First-principles data

We ran PBEsol on KBiHf2O6 in Amm2 and found that its hole effective mass (harmonic mean over directions) is 1.711 m_e.
When CoNiCu2 in P3m1 (-0.8% biaxial strain in the (0001) plane) is calculated with PBEsol, the magnetic moment is 0.45 μB/atom.
When Li2MgI4 in P-42m is calculated with HSE06, the theoretical smallest direct gap is 4.660 eV.
When TiVW2N2 in C2 is calculated with PBE, the atomic volume is 11.7 A^3/atom.